Simulation summary

When the cadmium zinc oxide CdZn5O6 [Cm, No. 8] ((100) in-plane biaxial strain of +0.8%) is calculated with PBE, the longest distance from Cd to its first shell of neighbours is 2.228 Å and the strain normal to the (100) plane is -0.869 %.

When the cadmium hafnium tin oxide Cd4HfSnO8 [P2/m, No. 10] (under an applied pressure of 5 GPa) is calculated with r2SCAN, the longest distance from Cd to its first shell of neighbours is 2.512 Å and the change in volume is -3.016 %.

We ran PBE+D3(BJ) on Cd2Hg2Cl3I5 [Pmm2, No. 25] and found that its longest distance from Cd to its first shell of neighbours is 2.812 Å.

We ran PBEsol on intermetallic Ag5CdSn2 [Pmm2, No. 25] (-1% strain applied along the [100] axis) and found that its longest distance from Cd to its first shell of neighbours is 3.167 Å and its mean transverse strain is 0.430 %.

When CdPTe3 [C2/m, No. 12] ((001) in-plane biaxial strain of +3.6%) is calculated with PBE+D3(BJ), the longest distance from Cd to its first shell of neighbours is 3.083 Å and the strain normal to the (001) plane is -1.990 %.

When the cadmium copper zinc telluride CdCuZnTe3 [Imm2, No. 44] is calculated with PBEsol, the longest distance from Cd to its first shell of neighbours is 2.791 Å.

When intermetallic CdZn11 [Pmm2, No. 25] ((100) in-plane biaxial strain of +1%) is calculated with PBE (remark: doubtful), the longest distance from Cd to its first shell of neighbours is 3.008 Å.

We ran PBE on intermetallic CaCdZn [Ima2, No. 46] ((001) in-plane biaxial strain of +1.5%) and found that its longest distance from Cd to its first shell of neighbours is 3.530 Å and its strain normal to the (001) plane is -1.184 %.